According to PET-OMat-S (machine-learned potential), orthorhombic NiFe (space group Pmma, no. 51) has an energy of formation of -0.03 eV per atom.

According to r²SCAN+D3(BJ)-ATM, HfZrS4 (space group P2/m) has an energy of formation of -1.88 eV per atom.

According to PBEsol+D3(BJ), tetragonal chalcocite (Cu2S) (remark: doubtful: it includes the strain energy of another functional's geometry) has an energy of formation of -0.16 eV per atom. In experiments on Cu2S (chalcocite, P21/c), the formation enthalpy is -79.5 kJ/mol (298.15 K).

According to PBE+D3, β-Ga2O3 (space group C2/m, no. 12) (remark: doubtful: it includes the strain energy of another functional's geometry) has an energy of formation of -1.84 eV per atom. In the lab, Ga2O3 (C2/m) shows a formation enthalpy of -1079 kJ/mol.

At the r2SCAN level, rhombohedral ScZnAlO4 (space group R3m, no. 160) (remark: doubtful: it includes the strain energy of another functional's geometry) shows an energy of formation of -3.01 eV per atom.

At the PBE+D3(BJ) level, monoclinic Sb2SSeTe (space group Pm, no. 6) shows an energy of formation of -0.22 eV per atom.

At the optB88-vdW level, monoclinic Al5NbC6 (space group C2/m, no. 12) (remark: doubtful: it includes the strain energy of another functional's geometry) shows an energy of formation of 0.19 eV per atom.

At the SevenNet-l3i5 (machine-learned potential) level, hexagonal Zr3Cu3PdSi2 (space group P-62m, no. 189) shows an energy of formation of -0.62 eV per atom.

According to PBE+D3(BJ), BiSb3Se2Te3S (space group Cm) has an energy of formation of -0.22 eV per atom.

At the PBEsol level, monoclinic Pb3Sn3S3Te2Se (space group Cm, no. 8) shows an energy of formation of -0.43 eV per atom.

At the PBEsol level, orthorhombic Ta2VSi6 (space group C222, no. 21) shows an energy of formation of -0.57 eV per atom.

According to LAK, trigonal TaNbN (space group P31m, no. 157) (remark: doubtful: it includes the strain energy of another functional's geometry) has an energy of formation of -0.99 eV per atom.

According to r2SCAN, Ni2B (space group I4/mcm) has an energy of formation of -0.29 eV per atom. Experiment gives it a formation enthalpy of -63.8 kJ/mol (tetragonal, 298 K).

According to r2SCAN, rhombohedral AlInGa2O6 (space group R3, no. 146) (remark: doubtful: it includes the strain energy of another functional's geometry) has an energy of formation of -2.27 eV per atom.

At the PBE+D3(BJ) level, Bi3SbSeTe5 (space group Cm) shows an energy of formation of -0.22 eV per atom.

At the optB86b-vdW level, rhombohedral TiTaSi2 (space group R-3m, no. 166) (remark: doubtful: it includes the strain energy of another functional's geometry) shows an energy of formation of -0.27 eV per atom.